Simulation summary

Within r2SCAN meta-GGA, the (111) surface plane of C15 LaRh2 is found to have a work function of 2.69 eV.
The (101) surface plane of monoclinic La3SbN2 (#11) was studied in r2SCAN+rVV10, where its work function equals 2.62 eV.
Within r2SCAN meta-GGA, the (100) surface plane of tetragonal MgCoGa (#91) is found to have a work function of 4.38 eV.
The (114) surface plane of tetragonal MnFe7 (#139) was studied in r2SCAN meta-GGA, where its work function equals 4.67 eV.
The (101) surface plane of monoclinic Ti2V3C4 (#12) was studied in r2SCAN meta-GGA, where its work function equals 4.07 eV.
The (20-25) surface plane of rhombohedral Zr2NiAl3 (#166) was studied in r2SCAN meta-GGA, where its work function equals 3.90 eV.
Within r2SCAN meta-GGA, the (012) surface plane of orthorhombic Rh2InSi (#59) is found to have a work function of 4.43 eV.
The (131) surface plane of monoclinic Zr2TiC2 (#12) was studied in r2SCAN meta-GGA, where its work function equals 3.54 eV.